First-principles data

film of WB(001) on rhombohedral Al2O3(01-12) by r²SCAN+rVV10 (remark: this method failed a lab check: work of separation) → work of separation 1.69 J/m²